BaTiO3 [Pm-3m], substitutional vanadium impurity at the Ti site, dopant: V, 25%
functional: SCAN
total spin moment per cell: 1 Bohr magnetons
maximum local spin moment: 0.789 Bohr magnetons

K5Te3 [P-1], As substituting for Te (10-fold site), 1 in 12
functional: PBE0
remark: doubtful
total spin moment per cell: 3 Bohr magnetons
maximum local spin moment: 0.705 Bohr magnetons

Ge2SiN4 [Pm], substitutional Al impurity at the Ge site (Al(Ge)) (site 2 of 4), sublattice concentration 1/8
functional: r²SCAN+rVV10
remark: doubtful: the moment doesn't fit the electron count, so bands are partly filled on this k-mesh
total spin moment per cell: 0.576 Bohr magnetons
maximum local spin moment: 0.183 Bohr magnetons

InGa3Al2N6 [Cm], substitutional Mn impurity at the Al site (Mn(Al)) (site 1 of 2), dopant: Mn, 25%
functional: PBE
total spin moment per cell: 4 Bohr magnetons
maximum local spin moment: 3.085 Bohr magnetons